Computed values

According to DFT-r2SCAN, grain-boundary diffusion of Ag along the Σ11 (113)[1-10] symmetric tilt boundary of fcc Ir (remark: this method missed its lab check) has an E_seg relative to the most stable bulk Ir site (negative = bound) of -0.44 eV.